We ran B3LYP on monoclinic RhPt7O15F (Pm) and found that its formation energy per atom is -0.63 eV per atom.
When tetragonal W2Lu5N5 (I4/mmm) is calculated with r²SCAN, the formation energy per atom is -1.64 eV per atom.